Task: estimate the r2SCAN result for an O atom (bonded to 1 In and 2 Ga; 2.62 Å from the defect) at an O vacancy holding one H (charge -1; as H on metal; the missing O was bonded to 1 In, 1 Ga and 2 Zn; nearest metals Ga at 2.0 Å, In at 2.1 Å, Zn at 2.3 Å, Zn at 2.4 Å and In at 3.6 Å) in amorphous InGaZnO4 (remark: such values missed their lab check; a learned potential made the glass; it may ionize in a larger cell; metals trap two of the electrons, and in HSE06 such forms are almost never as stable as charge +1).
Answer: ¹⁷O quadrupole coupling constant (C_Q) 5.30 MHz and EFG asymmetry parameter η 0.23